Calculated properties

monoclinic F7K3Te (space group No. 8) by r2SCAN+rVV10 -> volume 18.2 Å³ per atom
triclinic SbSe6Te2 (space group No. 2) by r2SCAN+rVV10 -> calculated band gap E_g 1.01 eV
monoclinic vanadium carbide (V5C2) (space group No. 12), (001) surface plane by r2SCAN -> surface energy 3.03 J/m^2
rhombohedral lanthanum molybdenum oxide (La3MoO6) (space group No. 148) by r2SCAN+U -> shear modulus 39 GPa, modulus of elasticity 105 GPa
monoclinic Lu2Ge2O7 (lutetium pyrogermanate) (space group No. 12), (110) surface plane by G₀W₀@r2SCAN, with the vacuum from r2SCAN -> G0W0 electron affinity of the most stable surface 2.44 eV, IP (G0W0, most stable surface) 9.06 eV
rhombohedral barium manganese ruthenium oxide (Ba2MnRuO6) (space group No. 166) by HSE06 -> formation energy -2.08 eV atom⁻¹
trigonal tin telluride (SnTe5) (space group No. 164), (01-12) surface plane by r2SCAN+rVV10 -> work function Φ 4.90 eV
tetragonal barium strontium gold oxide (Ba4SrAu2O8) (space group No. 139) by HSE06 -> calculated band gap E_g 2.79 eV
InAl4Sb5 (space group Imm2) by r2SCAN with spin-orbit coupling -> r2SCAN spin splitting at the conduction band minimum 5 meV, valley splitting at the valence band maximum (r2SCAN) 0.000 meV
Ba2ZnSe3 (space group Pnma) by HSE06 -> calculated E_g (direct) 2.62 eV
orthorhombic magnesium manganese oxide (Mg3MnO4) (space group No. 65) by r2SCAN+U -> shear modulus 112 GPa, modulus of elasticity 274 GPa
CaF2-type iron disilicide, (111) surface plane by r2SCAN -> surface energy 1.48 J/m^2
orthorhombic YSi2 (yttrium disilicide) (space group No. 63), (111) surface plane by r2SCAN -> work function Φ 3.71 eV; vs expt.: YSi2 (phase not stated): work function 3.26 eV
hexagonal vanadium gallium carbide (V4GaC3) (space group No. 194), O_{i} defect by r2SCAN -> E_b of one added O atom 1.82 eV, ΔV on adding one O atom 4.6 Å^3, ΔM_tot of the cell on adding one O atom 0.00 Bohr magnetons
orthorhombic chromium silicide (Cr5Si) (space group No. 65), (001) surface plane by r2SCAN -> surface energy 2.25 J/m^2
tetragonal lanthanum vanadium silicide (La16VSi11) (space group No. 81) by PBEsol -> largest atom-resolved magnetic moment 3.01 Bohr magnetons, magnetization 0.00 T, absolute value of the spin polarization at E_F 0.00 %, energetic preference for ferromagnetism over the lowest-lying alternative ordering -14 meV per magnetic atom